First-principles data

Compound & System & Method & Shortest Ta–O bond length [Å] & d_max(Ta–O) [Å] & Bond length between adsorbate Ta and surface O [Å] & Perpendicular height above the outermost heavy atom of the adsorbate-free substrate [Å] \\
\hline
hydroxylated α-Al2O3(0001), with 15.3 bridging OH per nm² & Ta atom (bonded to 5 O, and to O of the surface) of intact adsorbed Ta(OEt)5, coverage 0.73 per nm² & r²SCAN+rVV10 & 1.91 & 1.99 & 2.18 & 2.5 \\